| crystal | symmetry | case | theory | result |
|---|---|---|---|---|
| rhombohedral Bi₂SiSe₄ | R3m | - | r2SCAN+rVV10 | E_f -0.25 eV atom⁻¹ |
| tetragonal CdBeS₂ | I-42d | carriers: electrons | a thermal average over PBEsol's bands (fitted to HSE06's) | electron conductivity effective mass (HSE06) 0.293 mₑ |
| SnGeO4 | Cmmm | - | r2SCAN's bands fitted to HSE06's (with spin-orbit coupling) | Eg used (HSE06+SOC) 3.06 eV |
| orthorhombic CdGaSbTe | Pca2₁ | (100) slab | r2SCAN+rVV10 | surface formation energy 0.45 J m-2 |